LC-ωPBE-D3(BJ)/SMD//B3LYP-D4 with no outer waters and a literature proton hydration energy predicts that the equilibrium [Ce(C2O4)2(H2O)4]⁻ ⇌ [Ce(C2O4)2(OH)(H2O)2]²⁻ + H2O + H⁺ in aqueous solution (ligand, in any protonation state: oxalate) (remark: the same calculation in ωB97M-V/SMD missed its lab check; the method's mean absolute error on like measurements is 4.1 log units) has a pKa (25 °C) of 14.3.

LC-ωPBE-D3(BJ)/SMD//B3LYP-D4 with no outer waters and a literature proton hydration energy predicts that the reaction [Sr(HSO4)(H2O)7]⁺(aq) ⇌ [Sr(SO4)(H2O)7](aq) + H⁺(aq) (ligand, in any protonation state: sulfate) (remark: the same calculation in ωB97M-V/SMD missed its lab check; the method's mean absolute error on like measurements is 4.1 log units) has a pKa (25 °C) of 3.0.

PBE0-D3(BJ)/SMD//B3LYP-D4 with no outer waters and a literature proton hydration energy gives the aqueous-phase deprotonation reaction [Pt(C2H8N2)(H2O)2]²⁺ → [Pt(C2H8N2)(OH)(H2O)]⁺ + H⁺ (ligand, in any protonation state: ethylenediamine) (remark: the same calculation in ωB97M-V/SMD missed its lab check; the method's mean absolute error on like measurements is 4.1 log units) a pKa (25 °C) of 3.9.

ωB97M-V/C-PCM//B3LYP-D4 with no outer waters and a literature proton hydration energy predicts that the aqueous-phase deprotonation reaction [Cr(C5H7O2)(H2O)4]²⁺ → [Cr(C5H7O2)(OH)(H2O)3]⁺ + H⁺ (ligand, in any protonation state: acetylacetonate) (remark: the same calculation in ωB97M-V/SMD missed its lab check) has a pKa (25 °C) of -4.4.

r2SCAN-D4/SMD//B3LYP-D4 with no outer waters and a literature proton hydration energy gives the aqueous-phase deprotonation reaction [Ni(C3H4N2)2(H2O)4]²⁺ → [Ni(C3H4N2)2(OH)(H2O)3]⁺ + H⁺ (ligand, in any protonation state: imidazole) (remark: the same calculation in ωB97M-V/SMD missed its lab check; the method's mean absolute error on like measurements is 4.0 log units) a pKa (25 °C) of 12.2.

r2SCAN-D4/SMD//B3LYP-D4 with no outer waters and a literature proton hydration energy predicts that the aqueous equilibrium [Pd(C2H8N2)(H2O)2]²⁺ ⇌ [Pd(C2H8N2)(OH)(H2O)]⁺ + H⁺ (ligand, in any protonation state: ethylenediamine) (remark: the same calculation in ωB97M-V/SMD missed its lab check; the method's mean absolute error on like measurements is 4.0 log units) has a pKa (25 °C) of 3.3.

r2SCAN-D4/SMD//B3LYP-D4 with 12 explicit outer waters gives the acid dissociation [Fe(C2H7NO)(H2O)4]²⁺ ⇌ [Fe(C2H7NO)(OH)(H2O)2]⁺ + H2O + H⁺ in water (ligand, in any protonation state: ethanolamine) (remark: the same calculation in ωB97M-V/SMD missed its lab check; the method's mean absolute error on like measurements is 2.6 log units) a pKa (25 °C) of 7.8.

ωB97M-V/SMD//B3LYP-D4 with no outer waters and a literature proton hydration energy predicts that the acid dissociation [Zn(CH2N5)2(H2O)4] ⇌ [Zn(CH2N5)2(OH)(H2O)]⁻ + H⁺ + 2 H2O in water (ligand, in any protonation state: 5-aminotetrazolate) (remark: this method missed its lab check; the method's mean absolute error on like measurements is 4.1 log units) has a pKa (25 °C) of 4.8 and a standard-state reaction Gibbs free energy (25 °C) of 27.6 kJ/mol.

PBE0-D3(BJ)/SMD//B3LYP-D4 with no outer waters and a literature proton hydration energy predicts that the deprotonation of [MoOF(OH)2(H2O)2] to [MoOF(OH)3(H2O)]⁻ and H⁺ in aqueous solution (remark: the same calculation in ωB97M-V/SMD missed its lab check; the method's mean absolute error on like measurements is 4.1 log units) has a pKa (25 °C) of 4.5.

PBE0-D3(BJ)/SMD//B3LYP-D4 with 12 explicit outer waters gives the reaction [Fe(CH2N5)(H2O)5]⁺(aq) ⇌ [Fe(CH2N5)(OH)(H2O)4](aq) + H⁺(aq) (ligand, in any protonation state: 5-aminotetrazolate) (remark: the same calculation in ωB97M-V/SMD missed its lab check; the method's mean absolute error on like measurements is 2.2 log units) a pKa (25 °C) of 7.5.

LC-ωPBE-D3(BJ)/SMD//B3LYP-D4 with no outer waters and a literature proton hydration energy gives the aqueous equilibrium [MoO2(HPO4)(OH)(H2O)2]⁻ ⇌ [MoO3(HPO4)]²⁻ + 2 H2O + H⁺ (ligand, in any protonation state: phosphate) (remark: the same calculation in ωB97M-V/SMD missed its lab check; the method's mean absolute error on like measurements is 4.1 log units) a pKa (25 °C) of 2.5.

PBE0-D3(BJ)/SMD//B3LYP-D4 with 12 explicit outer waters gives the reaction [Sr(C2HO4)(H2O)6]⁺(aq) ⇌ [Sr(C2O4)(H2O)6](aq) + H⁺(aq) (ligand, in any protonation state: oxalate) (remark: the same calculation in ωB97M-V/SMD missed its lab check; the method's mean absolute error on like measurements is 2.2 log units) a pKa (25 °C) of 1.3.

LC-ωPBE-D3(BJ)/SMD//B3LYP-D4 with no outer waters and a literature proton hydration energy predicts that the ionization equilibrium [Sn(NO3)(H2O)3]⁺ ⇌ H⁺ + [Sn(NO3)(OH)(H2O)] + H2O in aqueous media (ligand, in any protonation state: nitrate) (remark: the same calculation in ωB97M-V/SMD missed its lab check; the method's mean absolute error on like measurements is 4.1 log units) has a pKa (25 °C) of 0.3.

ωB97M-V/SMD//B3LYP-D4 with no outer waters and a literature proton hydration energy gives the aqueous equilibrium [Ni(C2H3N3)2(H2O)4]²⁺ ⇌ [Ni(C2H2N3)(C2H3N3)(H2O)4]⁺ + H⁺ (ligand, in any protonation state: 1,2,4-triazole) (remark: this method missed its lab check; the method's mean absolute error on like measurements is 4.1 log units) a pKa (25 °C) of 5.1 and a standard-state reaction Gibbs free energy (25 °C) of 28.9 kJ/mol.

r2SCAN-D4/SMD//B3LYP-D4 with no outer waters and a literature proton hydration energy gives the aqueous equilibrium [Fe(C4H5O6)(H2O)4]⁺ ⇌ [Fe(C4H4O6)(H2O)3] + H2O + H⁺ (ligand, in any protonation state: L-tartrate) (remark: the same calculation in ωB97M-V/SMD missed its lab check; the method's mean absolute error on like measurements is 4.0 log units) a pKa (25 °C) of 0.2.

ωB97M-V/C-PCM//B3LYP-D4 with no outer waters and a literature proton hydration energy gives the acid dissociation [Fe(C3H2O4)(H2O)4] ⇌ [Fe(C3H2O4)(OH)(H2O)2]⁻ + H2O + H⁺ in aqueous solution (ligand, in any protonation state: malonate) (remark: the same calculation in ωB97M-V/SMD missed its lab check) a pKa (25 °C) of 8.8.

ωB97M-V/SMD//B3LYP-D4 with 12 explicit outer waters predicts that the aqueous-phase deprotonation reaction [Au(CH3N5)(OH)(H2O)2]²⁺ → [Au(CH3N5)(OH)2(H2O)]⁺ + H⁺ (ligand, in any protonation state: 5-aminotetrazolate) (remark: this method missed its lab check; the method's mean absolute error on like measurements is 1.6 log units) has a pKa (25 °C) of -1.0 and a standard-state reaction Gibbs free energy (25 °C) of -5.8 kJ/mol.

DLPNO-CCSD(T)/CBS//B3LYP-D4 plus ωB97M-V/SMD solvation with no outer waters and a literature proton hydration energy gives the deprotonation of [Ru(C2O4)(H2O)4] to [Ru(C2O4)(OH)(H2O)3]⁻ and H⁺ in aqueous solution (ligand, in any protonation state: oxalate) (remark: the same calculation in ωB97M-V/SMD missed its lab check; the method's mean absolute error on like measurements is 4.4 log units) a pKa (25 °C) of 13.8.

r2SCAN-D4/SMD//B3LYP-D4 with no outer waters and a literature proton hydration energy predicts that the acid dissociation [TeF(OH)3(H2O)] ⇌ [TeOF(OH)2]⁻ + H2O + H⁺ in aqueous solution (remark: the same calculation in ωB97M-V/SMD missed its lab check; the method's mean absolute error on like measurements is 4.0 log units) has a pKa (25 °C) of 6.5.

LC-ωPBE-D3(BJ)/SMD//B3LYP-D4 with no outer waters and a literature proton hydration energy predicts that the acid dissociation [Cu(C3H4N2)2(H2O)4]²⁺ ⇌ [Cu(C3H4N2)2(OH)(H2O)2]⁺ + H2O + H⁺ in water (ligand, in any protonation state: pyrazole) (remark: the same calculation in ωB97M-V/SMD missed its lab check; the method's mean absolute error on like measurements is 4.1 log units) has a pKa (25 °C) of 5.9.

ωB97M-V/C-PCM//B3LYP-D4 with no outer waters and a literature proton hydration energy predicts that the ionization equilibrium [La(C2O4)(H2O)7]⁺ ⇌ H⁺ + [La(C2O4)(OH)(H2O)5] + H2O in aqueous media (ligand, in any protonation state: oxalate) (remark: the same calculation in ωB97M-V/SMD missed its lab check) has a pKa (25 °C) of 11.9.

r2SCAN-D4/SMD//B3LYP-D4 with 12 explicit outer waters predicts that the deprotonation of [Co(C6H5O7)(H2O)3] to [Co(C6H4O7)(H2O)3]⁻ and H⁺ in aqueous solution (ligand, in any protonation state: citrate) (remark: the same calculation in ωB97M-V/SMD missed its lab check; the method's mean absolute error on like measurements is 2.6 log units) has a pKa (25 °C) of 4.7.

ωB97M-V/SMD//B3LYP-D4 with no outer waters and a literature proton hydration energy gives the acid dissociation [Zr(C4H4O6)(H2O)6]²⁺ ⇌ [Zr(C4H4O6)(OH)(H2O)4]⁺ + H2O + H⁺ in water (ligand, in any protonation state: L-tartrate) (remark: this method missed its lab check; the method's mean absolute error on like measurements is 4.1 log units) a pKa (25 °C) of -2.4 and a standard-state reaction Gibbs free energy (25 °C) of -13.6 kJ/mol.

ωB97M-V/SMD//B3LYP-D4 with 12 explicit outer waters predicts that the reaction [Zn(C2H7O7P2)(H2O)4]⁺(aq) ⇌ [Zn(C2H6O7P2)(H2O)4](aq) + H⁺(aq) (ligand, in any protonation state: 1-hydroxyethane-1,1-diphosphonate) (remark: this method missed its lab check; the method's mean absolute error on like measurements is 1.6 log units) has a pKa (25 °C) of -0.2 and a standard-state reaction Gibbs free energy (25 °C) of -1.2 kJ/mol.